DFT results

InAlZnO4 (R3m) by DFT (LDA) → density 5.884 g/cm³, mean distance to the nearest neighbour 1.930 Å, lattice constant a 3.229 Å, lattice constant c 25.42 Å, mean distance from the Al site to its 5 nearest neighbours 1.867 Å
Ta2VO6 (P-42_1m) by DFT-PBE → density 8.009 g/cm³, mean distance to the nearest neighbour 1.962 Å, lattice constant a 4.790 Å, lattice constant c 9.197 Å
HfPbO4 (P-4m2) by DFT-PBE → density 9.982 g/cm³, mean distance to the nearest neighbour 2.104 Å, lattice constant a 3.668 Å, lattice constant c 5.559 Å, mean distance from the Pb site to its 4 nearest neighbours 2.147 Å
Ca2ZrTiO6 (Fm-3m) by DFT-PBEsol → density 4.181 g/cm³, mean distance to the nearest neighbour 2.115 Å, lattice constant a 7.942 Å, mean distance from the Ca site to its 12 nearest neighbours 2.808 Å
AgGaSSe (P3m1) by PBE+D3(BJ) → density 4.953 g/cm³, mean distance to the nearest neighbour 2.429 Å, lattice constant a 3.853 Å, lattice constant c 15.05 Å, mean distance from the Ag site to its 4 nearest neighbours 2.506 Å
TmHg (Pm-3m) by DFT (LDA) → density 13.00 g/cm³, mean distance to the nearest neighbour 3.130 Å, lattice constant a 3.614 Å, mean distance from the Hg site to its 8 nearest neighbours 3.130 Å; vs measured: a = 3.632 Å (CsCl type, 298 K)
WTeO6 (P4/mmm) by DFT-PBEsol → density 6.180 g/cm³, mean distance to the nearest neighbour 1.897 Å, lattice constant a 3.799 Å, lattice constant c 7.585 Å, mean distance from the Te site to its 6 nearest neighbours 1.900 Å
ReMoO6 (P2/m) by DFT-PBE → density 5.236 g/cm³, mean distance to the nearest neighbour 1.885 Å, lattice constant a 7.383 Å, lattice constant b 7.587 Å, lattice constant c 7.404 Å, β of the conventional cell 119.8 °
AuSn3 (Fm-3m) by DFT-PBE → density 9.174 g/cm³, mean distance to the nearest neighbour 3.192 Å, lattice constant a 7.371 Å, mean distance from the Sn site to its 8 nearest neighbours 3.192 Å
Ca3TaO4 (Pm-3m) by DFT-PBEsol → density 6.179 g/cm³, mean distance to the nearest neighbour 2.306 Å, lattice constant a 4.612 Å, mean distance from the Ta site to its 6 nearest neighbours 2.306 Å
Hg3SeTe2 (C222) by DFT-r2SCAN → density 8.633 g/cm³, mean distance to the nearest neighbour 2.804 Å, lattice constant a 4.583 Å, lattice constant b 7.715 Å, lattice constant c 10.18 Å, mean distance from the Hg site to its 4 nearest neighbours 2.827 Å
Al3PAs2 (Imm2) by DFT-PBEsol → density 3.292 g/cm³, mean distance to the nearest neighbour 2.400 Å, lattice constant a 3.966 Å, lattice constant b 11.89 Å, lattice constant c 5.601 Å, mean distance from the Al site to its 4 nearest neighbours 2.427 Å